r2SCAN+rVV10 gives hexagonal dithallium sulfide (P63/mmc) an energy of formation of -0.39 eV per atom. Experimentally, Tl2S (R-3) has a formation enthalpy of -97.1 kJ/mol (298 K).